Computed values

Q: What does ωB97M-V/SMD//B3LYP-D4 with no outer waters give for In(C2H4NO2)(H2O)4²⁺ (aq) (octahedral, singlet, ligand bound by 1 amine N and 1 carboxyl O; ligand, in any protonation state: glycinate)?
A: The Wiberg bond order from In to the ligand's carboxyl O is 0.40, the Wiberg bond order from In to the ligand's amine N is 0.38, the lowest Wiberg bond order from In to water is 0.30 and the highest Wiberg bond order from In to water is 0.32.